LaYZn2Ge2 (space group P63/mmc, hexagonal)
functional: DFT (r2SCAN)
CIE 1976 lightness: 76
CIE 1976 a* coordinate: 4
color parameter b*: 7
C* (CIELAB color): 8